Calculated properties

- a-Si₃N₄ with 4.3 NH₂/nm² and 4.3 NH/nm², reaction [C5H9O2]* + MoCl5 → Cl* + [C5H9O2]MoCl4 at a full inhibitor layer of pivalic acid (bound by tBuCOOH + NH2* → C5H9O2* + NH3; 3.4 per nm²), less one molecule per cell,, supercell area 1.16 nm², p_gas = 10 Pa: transition-state theory on rev-vdW-DF2//r²SCAN+rVV10 (remark: not checked against measurements; its edge-sharing tetrahedra may be unusually reactive; one patch of a glass that a learned potential made; the slab has a lower form; with estimated vibrations) log k (base 10, k in s⁻¹) for the surface reaction from the adsorbed state at 400 °C -8.2
- amorphous SiO₂ with 4.1 OH per 100 Å² of surface, reaction [C5H9O2]* + MoO2Cl2 → Cl* + [C5H9O2]MoO2Cl at a full inhibitor layer of pivalic acid (bound by tBuCOOH + OH* → C5H9O2* + H2O; 2.8 per nm²), supercell area 1.45 nm², p_gas = 10 Pa: transition-state theory on optB88-vdW//r²SCAN+rVV10 (remark: not checked against measurements; one patch of a glass that a learned potential made; the slab has a lower form; with estimated vibrations) log k (base 10, k in s⁻¹) for the surface reaction from the adsorbed state at 400 °C -0.7
- amorphous Al₂O₃ with 7.2 OH per 100 Å² of surface, reaction O-H* + MoCl5 → O-MoCl4* + HCl at a full inhibitor layer of isopropanol (bound by iPrOH + OH* → C3H7O* + H2O; 3.6 per nm²), less one molecule per cell,, supercell area 1.11 nm², p_gas = 10 Pa: transition-state theory on rev-vdW-DF2//r²SCAN+rVV10 (remark: not checked against measurements; one patch of a glass that a learned potential made; the slab has a lower form; with estimated vibrations) log k (base 10, k in s⁻¹) for the surface reaction from the adsorbed state at 400 °C 7.8
- clean W(110), reaction Ru(tmm)(CO)3 → Ru(tmm)(CO)3* (between the inhibitors; Ru(tmm)(CO)3 = tricarbonyl(trimethylenemethane)ruthenium) at a full inhibitor layer of ethanol (bound by EtOH → C2H5O* + ½ H2; 6.7 per nm²), less one molecule per cell,, supercell area 1.48 nm², p_gas = 10 Pa: transition-state theory on rev-vdW-DF2//r²SCAN+rVV10 (remark: not checked against measurements; a structure isn't fully relaxed; from a constrained structure, not a true saddle; the inhibitors move aside, over an unknown barrier; the reference layer relaxed to a lower form; the top may be a constrained point on the way into the layer; with estimated vibrations) log k (base 10, k in s⁻¹) for the surface reaction from the adsorbed state at 250 °C -2.1
- amorphous HfO₂ with 6.7 OH per 100 Å² of surface, reaction O-H* + HfCp(NMe2)3 → O-Hf(C5H5)(NMe2)2* + HNMe2 (HfCp(NMe2)3 = (cyclopentadienyl)tris(dimethylamido)hafnium) at a full inhibitor layer of ethanethiol (bound by EtSH + OH* → C2H5S* + H2O; 3.3 per nm²), less one molecule per cell,, supercell area 1.19 nm², p_gas = 10 Pa: transition-state theory on ωB97M-V//r²SCAN+rVV10 (remark: not checked against measurements; a lower path may exist; one patch of a glass that a learned potential made; with estimated vibrations) log k (base 10, k in s⁻¹) for the surface reaction from the adsorbed state at 250 °C -4.9
- clean TiN(100), reaction MoOF4 → MoF4* + O*, supercell area 1.16 nm², p_gas = 10 Pa: transition-state theory on optB88-vdW//r²SCAN+rVV10 (remark: r2SCAN+rVV10 missed its lab check on sticking probabilities; with estimated vibrations) log k (base 10, k in s⁻¹) for the surface reaction from the adsorbed state at 250 °C -6.4
- amorphous TiO₂ with 4.1 OH per 100 Å² of surface, reaction [C4H12NSi]* + Ru(tmm)(CO)3 → [C4H12NSi]Ru(tmm)(CO)2* + CO (Ru(tmm)(CO)3 = tricarbonyl(trimethylenemethane)ruthenium) at a full inhibitor layer of bis(dimethylamino)dimethylsilane (bound by SiMe2(NMe2)2 + H* → SiC4H12N* + C2H7N; 2.0 per nm²), supercell area 1.46 nm², p_gas = 10 Pa: transition-state theory on optB88-vdW//r²SCAN+rVV10 (remark: not checked against measurements; an unconfirmed saddle; one patch of a glass that a learned potential made; with estimated vibrations) log k (base 10, k in s⁻¹) for the surface reaction from the adsorbed state at 250 °C -4.9
- clean Ru(0001), reaction Ru(tmm)(CO)3 → C7H5O3Ru* + H* (by C-H scission; Ru(tmm)(CO)3 = tricarbonyl(trimethylenemethane)ruthenium) at a full inhibitor layer of butanethiol (bound by BuSH → C4H9S* + ½ H2; 5.7 per nm²), supercell area 1.57 nm², p_gas = 10 Pa: transition-state theory on rev-vdW-DF2//r²SCAN+rVV10 (remark: not checked against measurements; from a constrained structure, not a true saddle; the inhibitors move aside, over an unknown barrier; with estimated vibrations) log k (base 10, k in s⁻¹) for the surface reaction from the adsorbed state at 250 °C -34.8
- clean Mo(110), reaction MoCl5 → MoCl5* (between the inhibitors) at a full inhibitor layer of butanethiol (bound by BuSH → C4H9S* + ½ H2; 5.9 per nm²), less one molecule per cell,, supercell area 1.54 nm², p_gas = 10 Pa: transition-state theory on optB88-vdW//r²SCAN+rVV10 (remark: not checked against measurements; from a constrained structure, not a true saddle; the adsorbed precursor is ionized, so this holds only at about one per cell; the inhibitors move aside, over an unknown barrier; the top may be a constrained point on the way into the layer; with estimated vibrations) log k (base 10, k in s⁻¹) for the surface reaction from the adsorbed state at 400 °C 7.5
- native oxide of molybdenum, modeled as amorphous MoO₃ with 4.1 OH per nm², reaction Ru(C6H6)(chd) → Ru(C6H6)* + chd (Ru(C6H6)(chd) = (benzene)(1,3-cyclohexadiene)ruthenium), supercell area 1.46 nm², p_gas = 10 Pa: transition-state theory on rev-vdW-DF2//r²SCAN+rVV10 (remark: this method missed its lab check on sticking probabilities; a lower path may exist; an upper limit; from a constrained structure, not a true saddle; one patch of a glass that a learned potential made; with estimated vibrations) log k (base 10, k in s⁻¹) for the surface reaction from the adsorbed state at 250 °C -3.3
- model native oxide of Cu: Cu₂O(100), bridging OH coverage 5.6 per nm², reaction Mo(cht)(CO)3 → C10H7MoO3* + H* (by C-H scission; Mo(cht)(CO)3 = tricarbonyl(cycloheptatriene)molybdenum), supercell area 1.43 nm², p_gas = 10 Pa: transition-state theory on optB88-vdW//r²SCAN+rVV10 (remark: r2SCAN+rVV10 missed its lab check on sticking probabilities; with estimated vibrations) log k (base 10, k in s⁻¹) for the surface reaction from the adsorbed state at 250 °C -2.8
- bare Cu(111), reaction HfCp(NMe2)3 → C11H22HfN3* + H* (by C-H scission; HfCp(NMe2)3 = (cyclopentadienyl)tris(dimethylamido)hafnium) at a full inhibitor layer of butylphosphonic acid (bound by BuPO3H2 → PC4H10O3* + ½ H2; 5.4 per nm²), 1.48 nm² cell, gas at 10 Pa: transition-state theory on rev-vdW-DF2//r²SCAN+rVV10 (remark: not checked against measurements; a surface atom is drawn up, over an unknown barrier; from a constrained structure, not a true saddle; the inhibitors move aside, over an unknown barrier; with estimated vibrations) log k (base 10, k in s⁻¹) for the surface reaction from the adsorbed state at 250 °C -23.2